Calculated properties

Q: What does r2SCAN give for RuYSi (P4/nmm, no. 129)?
A: The V/N is 19.2 Å³ per atom.

Task: estimate the r²SCAN+rVV10 result for RhTeCl (P63/mmc, no. 194).
Answer: theoretical density 5.98 g/cm³, decomposition energy ΔEd (compound minus competing phases) 29 meV atom⁻¹ and cohesion energy 3.89 eV atom⁻¹

Q: What does PBE give for Ga2Au2U (I4/mmm, no. 139)?
A: The calculated E_gap is 0.00 eV.

Task: estimate the r2SCAN result for IrCa2TlO6 (C2/m, no. 12).
Answer: maximum magnetic moment on an individual atom 0.77 μB, spontaneous magnetization 0.00 T and energy change from FM to the most stable non-FM ordering -18 meV per magnetic atom

Q: What does r²SCAN+U give for double perovskite UNiSr2O6 (remark: the magnetic order is undecided)?
A: The maximum magnetic moment on an individual atom is 1.69 μB, the spontaneous magnetization is 0.00 T and the energy change from FM to the most stable non-FM ordering is 0.0 meV per magnetic atom.

Q: What does PBE give for trigonal yttrium oxyfluoride?
A: The bulk elastic modulus is 129 GPa.

Q: What does r2SCAN give for ScCrIrO6 (P-31c)?
A: The maximum magnetic moment on an individual atom is 2.04 μB, the spontaneous magnetization is 0.00 T and the abs((N_↑ − N_↓)/(N_↑ + N_↓)) at EF is 100 %.

Q: What does r2SCAN give for PbSiO4 (I41/amd, no. 141)?
A: The V/N is 11.6 Å³ per atom.

Q: What does r2SCAN give for Ga2Ca3As4 (C2/c, no. 15)?
A: The V/N is 24.3 Å³ per atom.

Q: What does PBE give for Re4Ni3O12 (Im-3, no. 204)?
A: The net magnetization is 0.00 μB/atom.

Q: What does PBE0 give for MgRb2F6 (P2/m, no. 10)?
A: The V/N is 18.6 Å³ per atom.

Task: estimate the PBE result for lanthanum digermanide (P6/mmm, no. 191).
Answer: net magnetization 0.00 μB/atom

Task: estimate the r2SCAN result for Hf6OsSb2 (P-62m).
Answer: net magnetization 0.00 μB/atom

Task: estimate the HSE06 result for Fe2Cr3O8 (C2/m).
Answer: ΔHf -2.00 eV atom⁻¹

Task: estimate the r2SCAN result for Rh4IrB4 (P63/mmc).
Answer: theoretical density 11.02 g/cm³, decomposition energy ΔEd (compound minus competing phases) 16 meV atom⁻¹, cohesion energy 6.33 eV atom⁻¹ and electronic DOS g(EF) 0.46 per eV per atom

Task: estimate the r2SCAN result for FeLa3O6 (Cmc21, no. 36).
Answer: net magnetization 0.50 μB/atom

Task: estimate the r²SCAN+U result for monoclinic LiFeBO3 (C2/c) (remark: the magnetic order is undecided).
Answer: maximum magnetic moment on an individual atom 3.34 μB and spontaneous magnetization 0.79 T

Task: estimate the r²SCAN+rVV10 result for ThCuTlPo3 (Cmcm).
Answer: ΔHf -0.61 eV atom⁻¹

Q: What does r2SCAN give for Li2TiO3 (Fddd)?
A: The theoretical density is 3.47 g/cm³, the decomposition energy ΔEd (compound minus competing phases) is -56 meV atom⁻¹ and the cohesion energy is 5.60 eV atom⁻¹.
As measured, Li2TiO3 (C2/c) has a density of 3.43 g/cm³.

Task: estimate the PBE result for Zn2Pt3Mn (P4/mmm, no. 123).
Answer: maximum magnetic moment on an individual atom 3.67 μB, spontaneous magnetization 0.00 T, abs((N_↑ − N_↓)/(N_↑ + N_↓)) at EF 0.0 % and energy change from FM to the most stable non-FM ordering -229 meV per magnetic atom

Task: estimate the PBE result for Ru2MgSi2 (I4/mmm, no. 139).
Answer: net magnetization 0.00 μB/atom

Q: What does r²SCAN+rVV10 give for tellurium diiodide (C2/m, no. 12)?
A: The ΔHf is -0.04 eV atom⁻¹.

Task: estimate the PBE result for Mn2CsSb2 (I4/mmm, no. 139).
Answer: theoretical density 5.28 g/cm³, decomposition energy ΔEd (compound minus competing phases) 100 meV atom⁻¹, cohesion energy 2.89 eV atom⁻¹ and electronic DOS g(EF) 0.49 per eV per atom

Q: What does r²SCAN+rVV10 give for InTlRb2Cl6 (Fm-3m, no. 225)?
A: The net magnetization is 0.00 μB/atom.

Q: What does r2SCAN give for Be4ReN5 (P21)?
A: The theoretical density is 5.50 g/cm³, the decomposition energy ΔEd (compound minus competing phases) is 61 meV atom⁻¹ and the cohesion energy is 5.44 eV atom⁻¹.

Task: estimate the HSE06 result for Heusler SnCaLi2.
Answer: ΔHf -0.56 eV atom⁻¹

Q: What does PBE give for iridium monophosphide (P63/mmc, no. 194) (treated as non-magnetic)?
A: The modulus of elasticity in shear is 80 GPa and the tensile modulus is 213 GPa.

Task: estimate the r²SCAN+U result for orthorhombic yttrium manganite (Pnma, no. 62).
Answer: net magnetization 0.80 μB/atom
Measurements on YMnO3 (hexagonal, P63cm) find a saturation moment per atom of 0.04 μB (in a saturating field, average per Mn over oxygen-deficient strained film on Al2O3 with coexisting ferromagnetic and antiferromagnetic regions, SQUID magnetometry).

Task: estimate the r²SCAN+U result for Fe9Si5O20 (C2).
Answer: ΔHf -2.21 eV atom⁻¹

Task: estimate the r2SCAN result for TiLu2PbO6 (P21/m, no. 11).
Answer: theoretical density 8.37 g/cm³, decomposition energy ΔEd (compound minus competing phases) 14 meV atom⁻¹ and cohesion energy 6.51 eV atom⁻¹

Task: estimate the r²SCAN linear response result for Co2CsO6 (Fd-3m, no. 227) (transition: Curie).
Answer: MFA Curie temperature from linear-response Jij 473 K and Curie-Weiss temperature from linear response 473 K

Task: estimate the DD-r²SCANH with spin-orbit coupling result for HgCaO2 (R-3m, no. 166).
Answer: bandgap difference (lowest direct − fundamental, DD-r2SCANH) 0.45 eV